Calculated properties

formula; symmetry; functional; calculated band gap [eV]
La2Ag2O2TeSe; P4mm; r2SCAN; 1.64